First-principles data

crystal; space group; case; method; remark; result
fluorite-type AuAl₂; -; -; r2SCAN; doubtful; density of states within about 0.4 eV of the Fermi energy 0.323 states/eV per atom
BaAg₂SnSe₃Te; #1; Hg_Ag center (site 1 of 2), 1 in 8; HSE06; doubtful: it includes the strain energy of another functional's geometry; substitution energy E_sub 0.9 eV
(10-10) Mg₃CuAl₃Ge₂ surface; #189; 17.4 Å film; LDA; doubtful: it includes the strain energy of another functional's geometry; surface energy γ 0.9 J/m²
Y₃ScPt₄Ag₄; #8; -; BEEF-vdW; -; density of states within about 0.4 eV of the Fermi energy 0.492 states/eV per atom